First-principles data

Compound, Space group, Theory, Remark, Result
NaTi₂BrCl₈, "P2₁, No. 4", r²SCAN+U+rVV10, -, "BTE-calculated LTC along the a axis at 300 K using r2SCAN+U 0.47 W/(m·K); b-axis lattice thermal conductivity κ_l at T = 300 K from Boltzmann transport theory at the r²SCAN+U level 0.67 W/(m·K); phonon thermal conductivity in the c direction at 300 K from the BTE with r2SCAN+U force constants 0.42 W/(m·K); Γ_4ph/Γ_total of heat-carrying phonons at 300 K (r2SCAN+U, BTE) 22.0 %; MFP above which phonons contribute half of κ_L at 300 K from the Boltzmann transport equation with r²SCAN+U 5.4 nm; average lattice thermal conductivity of the isotopically pure crystal at 300 K (BTE, r2SCAN+U) 0.53 W/(m·K)"
triclinic CoV₂O₆, -, r²SCAN+U, without scattering by spins, "BTE-calculated LTC along the a axis at 300 K using r2SCAN+U 4.81 W/(m·K); b-axis lattice thermal conductivity κ_l at T = 300 K from Boltzmann transport theory at the r²SCAN+U level 4.60 W/(m·K); phonon thermal conductivity in the c direction at 300 K from the BTE with r2SCAN+U force constants 4.77 W/(m·K); lattice thermal conductivity along the most conductive direction at 300 K (BTE, r2SCAN+U) 5.52 W/(m·K); average lattice thermal conductivity of the isotopically pure crystal at 300 K (BTE, r2SCAN+U) 4.68 W/(m·K)"
CuBe₄CoO₆, "R3m, No. 160", r²SCAN+U, -, "BTE-calculated LTC along the a axis at 300 K using r2SCAN+U 157.45 W/(m·K); b-axis lattice thermal conductivity κ_l at T = 300 K from Boltzmann transport theory at the r²SCAN+U level 157.45 W/(m·K); phonon thermal conductivity in the c direction at 300 K from the BTE with r2SCAN+U force constants 32.33 W/(m·K); lattice thermal conductivity along the most conductive direction at 300 K (BTE, r2SCAN+U) 157.45 W/(m·K); MFP above which phonons contribute half of κ_L at 300 K from the Boltzmann transport equation with r²SCAN+U 70.8 nm; average lattice thermal conductivity of the isotopically pure crystal at 300 K (BTE, r2SCAN+U) 119.61 W/(m·K)"
FeSbO4, Pbcn, r²SCAN+U, without scattering by spins, "BTE-calculated LTC along the a axis at 300 K using r2SCAN+U 7.94 W/(m·K); b-axis lattice thermal conductivity κ_l at T = 300 K from Boltzmann transport theory at the r²SCAN+U level 7.67 W/(m·K); phonon thermal conductivity in the c direction at 300 K from the BTE with r2SCAN+U force constants 8.90 W/(m·K); lattice thermal conductivity along the most conductive direction at 300 K (BTE, r2SCAN+U) 8.90 W/(m·K); average lattice thermal conductivity of the isotopically pure crystal at 300 K (BTE, r2SCAN+U) 8.22 W/(m·K)"
Cs₃Cu₅O₄, "P2₁, No. 4", r²SCAN+U, -, "BTE-calculated LTC along the a axis at 300 K using r2SCAN+U 0.54 W/(m·K); b-axis lattice thermal conductivity κ_l at T = 300 K from Boltzmann transport theory at the r²SCAN+U level 0.47 W/(m·K); phonon thermal conductivity in the c direction at 300 K from the BTE with r2SCAN+U force constants 0.37 W/(m·K); lattice thermal conductivity along the most conductive direction at 300 K (BTE, r2SCAN+U) 0.54 W/(m·K); MFP above which phonons contribute half of κ_L at 300 K from the Boltzmann transport equation with r²SCAN+U 8.5 nm; average lattice thermal conductivity of the isotopically pure crystal at 300 K (BTE, r2SCAN+U) 0.45 W/(m·K)"
CuGeO₃, "P2₁/c, No. 14", r²SCAN+U, without scattering by spins, "BTE-calculated LTC along the a axis at 300 K using r2SCAN+U 10.53 W/(m·K); b-axis lattice thermal conductivity κ_l at T = 300 K from Boltzmann transport theory at the r²SCAN+U level 10.53 W/(m·K); phonon thermal conductivity in the c direction at 300 K from the BTE with r2SCAN+U force constants 13.55 W/(m·K); lattice thermal conductivity along the most conductive direction at 300 K (BTE, r2SCAN+U) 14.69 W/(m·K); average lattice thermal conductivity of the isotopically pure crystal at 300 K (BTE, r2SCAN+U) 11.85 W/(m·K)"
Pt₂TiO₆, "Pnnm, No. 58", r²SCAN+U, -, "BTE-calculated LTC along the a axis at 300 K using r2SCAN+U 13.95 W/(m·K); b-axis lattice thermal conductivity κ_l at T = 300 K from Boltzmann transport theory at the r²SCAN+U level 17.01 W/(m·K); phonon thermal conductivity in the c direction at 300 K from the BTE with r2SCAN+U force constants 41.25 W/(m·K); lattice thermal conductivity along the most conductive direction at 300 K (BTE, r2SCAN+U) 41.25 W/(m·K); MFP above which phonons contribute half of κ_L at 300 K from the Boltzmann transport equation with r²SCAN+U 72.2 nm; average lattice thermal conductivity of the isotopically pure crystal at 300 K (BTE, r2SCAN+U) 24.24 W/(m·K)"
La₅V₂O₁₂, "C2, No. 5", r²SCAN+U, without scattering by spins, "BTE-calculated LTC along the a axis at 300 K using r2SCAN+U 2.50 W/(m·K); b-axis lattice thermal conductivity κ_l at T = 300 K from Boltzmann transport theory at the r²SCAN+U level 2.39 W/(m·K); phonon thermal conductivity in the c direction at 300 K from the BTE with r2SCAN+U force constants 2.01 W/(m·K); lattice thermal conductivity along the most conductive direction at 300 K (BTE, r2SCAN+U) 2.65 W/(m·K); average lattice thermal conductivity of the isotopically pure crystal at 300 K (BTE, r2SCAN+U) 2.34 W/(m·K)"
Zn₂VO₄, "Imma, No. 74", r²SCAN+U, without scattering by spins, "BTE-calculated LTC along the a axis at 300 K using r2SCAN+U 8.67 W/(m·K); b-axis lattice thermal conductivity κ_l at T = 300 K from Boltzmann transport theory at the r²SCAN+U level 6.08 W/(m·K); phonon thermal conductivity in the c direction at 300 K from the BTE with r2SCAN+U force constants 5.78 W/(m·K); lattice thermal conductivity along the most conductive direction at 300 K (BTE, r2SCAN+U) 8.67 W/(m·K); average lattice thermal conductivity of the isotopically pure crystal at 300 K (BTE, r2SCAN+U) 6.90 W/(m·K)"
K₂Ti₄O₉, "P2₁/m, No. 11", r²SCAN+U, -, "BTE-calculated LTC along the a axis at 300 K using r2SCAN+U 2.86 W/(m·K); b-axis lattice thermal conductivity κ_l at T = 300 K from Boltzmann transport theory at the r²SCAN+U level 5.25 W/(m·K); phonon thermal conductivity in the c direction at 300 K from the BTE with r2SCAN+U force constants 1.34 W/(m·K); lattice thermal conductivity along the most conductive direction at 300 K (BTE, r2SCAN+U) 5.25 W/(m·K); MFP above which phonons contribute half of κ_L at 300 K from the Boltzmann transport equation with r²SCAN+U 19.7 nm; average lattice thermal conductivity of the isotopically pure crystal at 300 K (BTE, r2SCAN+U) 3.11 W/(m·K)"
Lu₂MoO₆, "C2/c, No. 15", r²SCAN+U, -, "BTE-calculated LTC along the a axis at 300 K using r2SCAN+U 2.53 W/(m·K); b-axis lattice thermal conductivity κ_l at T = 300 K from Boltzmann transport theory at the r²SCAN+U level 2.28 W/(m·K); phonon thermal conductivity in the c direction at 300 K from the BTE with r2SCAN+U force constants 3.16 W/(m·K); lattice thermal conductivity along the most conductive direction at 300 K (BTE, r2SCAN+U) 3.38 W/(m·K); MFP above which phonons contribute half of κ_L at 300 K from the Boltzmann transport equation with r²SCAN+U 21.9 nm; average lattice thermal conductivity of the isotopically pure crystal at 300 K (BTE, r2SCAN+U) 2.72 W/(m·K)"
SrW2O6, C2/m, r²SCAN+U, without scattering by spins, "BTE-calculated LTC along the a axis at 300 K using r2SCAN+U 5.17 W/(m·K); b-axis lattice thermal conductivity κ_l at T = 300 K from Boltzmann transport theory at the r²SCAN+U level 5.79 W/(m·K); phonon thermal conductivity in the c direction at 300 K from the BTE with r2SCAN+U force constants 3.07 W/(m·K); lattice thermal conductivity along the most conductive direction at 300 K (BTE, r2SCAN+U) 5.79 W/(m·K); average lattice thermal conductivity of the isotopically pure crystal at 300 K (BTE, r2SCAN+U) 4.70 W/(m·K)"
Cs₅Tl₃Ni₈Cr₁₂O₄₈, "R3, No. 146", r²SCAN+U, without scattering by spins, "BTE-calculated LTC along the a axis at 300 K using r2SCAN+U 0.76 W/(m·K); b-axis lattice thermal conductivity κ_l at T = 300 K from Boltzmann transport theory at the r²SCAN+U level 0.76 W/(m·K); phonon thermal conductivity in the c direction at 300 K from the BTE with r2SCAN+U force constants 0.75 W/(m·K); lattice thermal conductivity along the most conductive direction at 300 K (BTE, r2SCAN+U) 0.76 W/(m·K); average lattice thermal conductivity of the isotopically pure crystal at 300 K (BTE, r2SCAN+U) 0.76 W/(m·K)"
TlCuO, "P2₁/m, No. 11", r²SCAN+U+rVV10, -, "BTE-calculated LTC along the a axis at 300 K using r2SCAN+U 0.91 W/(m·K); b-axis lattice thermal conductivity κ_l at T = 300 K from Boltzmann transport theory at the r²SCAN+U level 0.80 W/(m·K); phonon thermal conductivity in the c direction at 300 K from the BTE with r2SCAN+U force constants 0.65 W/(m·K); Γ_4ph/Γ_total of heat-carrying phonons at 300 K (r2SCAN+U, BTE) 16.6 %; MFP above which phonons contribute half of κ_L at 300 K from the Boltzmann transport equation with r²SCAN+U 10.2 nm; average lattice thermal conductivity of the isotopically pure crystal at 300 K (BTE, r2SCAN+U) 0.75 W/(m·K)"
FeNbO4, C2/m, r²SCAN+U, without scattering by spins, "BTE-calculated LTC along the a axis at 300 K using r2SCAN+U 7.87 W/(m·K); b-axis lattice thermal conductivity κ_l at T = 300 K from Boltzmann transport theory at the r²SCAN+U level 11.22 W/(m·K); phonon thermal conductivity in the c direction at 300 K from the BTE with r2SCAN+U force constants 7.10 W/(m·K); lattice thermal conductivity along the most conductive direction at 300 K (BTE, r2SCAN+U) 11.22 W/(m·K); average lattice thermal conductivity of the isotopically pure crystal at 300 K (BTE, r2SCAN+U) 8.78 W/(m·K)"
LiCuO2, P21/c, r²SCAN+U, -, "BTE-calculated LTC along the a axis at 300 K using r2SCAN+U 4.39 W/(m·K); b-axis lattice thermal conductivity κ_l at T = 300 K from Boltzmann transport theory at the r²SCAN+U level 3.82 W/(m·K); phonon thermal conductivity in the c direction at 300 K from the BTE with r2SCAN+U force constants 5.46 W/(m·K); lattice thermal conductivity along the most conductive direction at 300 K (BTE, r2SCAN+U) 5.96 W/(m·K); MFP above which phonons contribute half of κ_L at 300 K from the Boltzmann transport equation with r²SCAN+U 19.4 nm; average lattice thermal conductivity of the isotopically pure crystal at 300 K (BTE, r2SCAN+U) 4.39 W/(m·K)"
V₂SiO₄, "Pmma, No. 51", r²SCAN+U, without scattering by spins, "BTE-calculated LTC along the a axis at 300 K using r2SCAN+U 28.77 W/(m·K); b-axis lattice thermal conductivity κ_l at T = 300 K from Boltzmann transport theory at the r²SCAN+U level 38.26 W/(m·K); phonon thermal conductivity in the c direction at 300 K from the BTE with r2SCAN+U force constants 18.13 W/(m·K); lattice thermal conductivity along the most conductive direction at 300 K (BTE, r2SCAN+U) 38.26 W/(m·K); average lattice thermal conductivity of the isotopically pure crystal at 300 K (BTE, r2SCAN+U) 28.50 W/(m·K)"
MgMnTeO₆, "P312, No. 149", r²SCAN+U, without scattering by spins, "BTE-calculated LTC along the a axis at 300 K using r2SCAN+U 16.64 W/(m·K); b-axis lattice thermal conductivity κ_l at T = 300 K from Boltzmann transport theory at the r²SCAN+U level 16.64 W/(m·K); phonon thermal conductivity in the c direction at 300 K from the BTE with r2SCAN+U force constants 6.75 W/(m·K); lattice thermal conductivity along the most conductive direction at 300 K (BTE, r2SCAN+U) 16.64 W/(m·K); average lattice thermal conductivity of the isotopically pure crystal at 300 K (BTE, r2SCAN+U) 13.68 W/(m·K)"
WBO3, C2/c, r²SCAN+U, without scattering by spins, "BTE-calculated LTC along the a axis at 300 K using r2SCAN+U 32.24 W/(m·K); b-axis lattice thermal conductivity κ_l at T = 300 K from Boltzmann transport theory at the r²SCAN+U level 26.53 W/(m·K); phonon thermal conductivity in the c direction at 300 K from the BTE with r2SCAN+U force constants 28.14 W/(m·K); lattice thermal conductivity along the most conductive direction at 300 K (BTE, r2SCAN+U) 32.94 W/(m·K); average lattice thermal conductivity of the isotopically pure crystal at 300 K (BTE, r2SCAN+U) 29.62 W/(m·K)"
Ni3O4, Cmmm, r²SCAN+U, without scattering by spins, "BTE-calculated LTC along the a axis at 300 K using r2SCAN+U 17.40 W/(m·K); b-axis lattice thermal conductivity κ_l at T = 300 K from Boltzmann transport theory at the r²SCAN+U level 18.24 W/(m·K); phonon thermal conductivity in the c direction at 300 K from the BTE with r2SCAN+U force constants 35.57 W/(m·K); lattice thermal conductivity along the most conductive direction at 300 K (BTE, r2SCAN+U) 35.57 W/(m·K); average lattice thermal conductivity of the isotopically pure crystal at 300 K (BTE, r2SCAN+U) 24.69 W/(m·K)"
CuMoO₄-III, "P1̄, No. 2", r²SCAN+U, without scattering by spins, "BTE-calculated LTC along the a axis at 300 K using r2SCAN+U 5.23 W/(m·K); b-axis lattice thermal conductivity κ_l at T = 300 K from Boltzmann transport theory at the r²SCAN+U level 6.65 W/(m·K); phonon thermal conductivity in the c direction at 300 K from the BTE with r2SCAN+U force constants 4.70 W/(m·K); lattice thermal conductivity along the most conductive direction at 300 K (BTE, r2SCAN+U) 8.28 W/(m·K); average lattice thermal conductivity of the isotopically pure crystal at 300 K (BTE, r2SCAN+U) 5.87 W/(m·K)"
γ-Cu₂V₂O₇, -, r²SCAN+U, without scattering by spins, "BTE-calculated LTC along the a axis at 300 K using r2SCAN+U 3.25 W/(m·K); b-axis lattice thermal conductivity κ_l at T = 300 K from Boltzmann transport theory at the r²SCAN+U level 2.23 W/(m·K); phonon thermal conductivity in the c direction at 300 K from the BTE with r2SCAN+U force constants 2.59 W/(m·K); lattice thermal conductivity along the most conductive direction at 300 K (BTE, r2SCAN+U) 3.74 W/(m·K); average lattice thermal conductivity of the isotopically pure crystal at 300 K (BTE, r2SCAN+U) 2.78 W/(m·K)"
CuBe₄O₄F, "P3m1, No. 156", r²SCAN+U, -, "BTE-calculated LTC along the a axis at 300 K using r2SCAN+U 130.50 W/(m·K); b-axis lattice thermal conductivity κ_l at T = 300 K from Boltzmann transport theory at the r²SCAN+U level 130.50 W/(m·K); phonon thermal conductivity in the c direction at 300 K from the BTE with r2SCAN+U force constants 35.15 W/(m·K); lattice thermal conductivity along the most conductive direction at 300 K (BTE, r2SCAN+U) 130.50 W/(m·K); MFP above which phonons contribute half of κ_L at 300 K from the Boltzmann transport equation with r²SCAN+U 56.5 nm; average lattice thermal conductivity of the isotopically pure crystal at 300 K (BTE, r2SCAN+U) 102.14 W/(m·K)"